First-principles data

HgAl2SeTe3 (space group P1) was studied in optPBE-vdW (remark: doubtful), where its conduction-band effective mass equals 0.15 m_e.
Within HSE12, A15 Mo3Ir is found to have a volume of 15.0 Å³ per atom.
BaSrCu4 (space group P6/mmm) was studied in PET-OMat-S (machine-learned potential), where its volume equals 23.4 Å³ per atom.
Within r2SCAN, AuGaSe2 (space group P42/m) is found to have a bulk modulus B_0 of 10 GPa.
Within PBEsol, RbTlSn2Cl6 (space group R3) is found to have a C13 of 10.24 GPa, a C33 of 10.32 GPa, a C44 of 4.39 GPa, a Poisson's ratio ν_H in the Hill approximation of 0.395, a v_L (polycrystal) of 2.018 km/s and a S-wave velocity of the polycrystalline material of 0.841 km/s.
Within B3PW91, CaMg2P2 (space group P-3m1) (-1.2% uniaxial strain along [0001]) is found to have a theoretical band gap of 2.46 eV.
SnHfO3 (space group R3m) was studied in SG4, where its hole conductivity effective mass (directional harmonic mean) equals 0.824 m_e.
Within PBEsol, Ba2SrCaSe4 (space group P2/m) is found to have a S-wave velocity of the polycrystalline material of 2.327 km/s and a Debye characteristic temperature from elastic data of 244.5 K.
K2SnWO6 (space group Fm-3m) was studied in PBEsol, where its G_H equals 105.7 GPa, its Hill Young's modulus E_H equals 263.1 GPa, its C11 equals 353.1 GPa, its C12 equals 80.54 GPa and its C44 equals 89.16 GPa.
Cd2Hg2ZnSe5 (space group R3m) (biaxially strained by +2.4% in the (10-10) plane) was studied in r²SCAN0 (remark: doubtful: the step to a band edge, which was taken from another method's bands, may not hold here), where its theoretical E_g^dir equals 1.274 eV.
Within PBEsol+D3(BJ), Cs3Li2I5 (space group Imm2) (remark: doubtful: it relaxed to a cell whose proportions differ from the given one's by over 8%) is found to have a volume of 37.4 Å³ per atom.
Within r2SCAN, TlPS2Se2 (space group C2) is found to have a formation energy of -0.24 eV per atom.
Within r2SCAN, Ni3Sb (space group I4/mmm) is found to have a formation energy of -0.08 eV per atom. In the lab, Ni3Sb (δ, Pmmn) shows a formation enthalpy of -75.3 kJ/mol.
Within HSE06, PTaO4 (space group Cm) is found to have a formation energy of -2.14 eV per atom.
Sr2SnO2S2 (space group C2/m) was studied in PBEsol, where its static relative permittivity equals 17.7.
Within r2SCAN, Li4HF3 (space group Pm-3m) is found to have a static relative permittivity of 9.2.